We ran PBEsol ΔSCF on r2SCAN+rVV10 geometries on a surface Hf atom (bonded to 3 O and 4 F, and to C of the adsorbate; 2.2 Å below the adsorbate-free surface's top heavy atom) beside intact adsorbed AlEt3 on fluorinated monoclinic HfO2(-111) surface (18.3 F/nm²) (surface coverage 0.76 nm⁻²) (remark: its lab check passed, but had no case like this; the surface is metastable, as it has a lower form; partly dissociated, with a bond stretched by over 18%; its calibration, in a metal, may not carry over; a bond of the surface opens; less sure, as electrons probably drifted into a level that the hole pulls down; less sure for a transition metal in a compound) and found that its Hf 4f7/2 core ionization energy (relative to the vacuum level of the surface with no adsorbate, calibrated using one experimental peak) is 23.83 eV.